[RPBE] tetragonal BaPdPtIn2 (P4/nmm, tetragonal) (remark: +0.63 eV on another face): DFT-RPBE adsorption energy of atomic oxygen minus that of CO = 0.94 eV
[RPBE] orthorhombic Rh3In6Te (Fmm2, orthorhombic) (remark: +2.18 eV and +1.97 eV on other faces): DFT-RPBE adsorption energy of atomic oxygen minus that of CO = 2.29 eV